Formula; Symmetry; Method; V/N [Å3/atom]
MgPo; F-43m; r²SCAN; 36.9
Rb2HgGe; Cmcm, #63; r2SCAN+rVV10; 36.0
LiMnIr6; Fm-3m, #225; r²SCAN; 13.7
Li2Ag4Te3; P-3m1; r2SCAN+D4; 24.0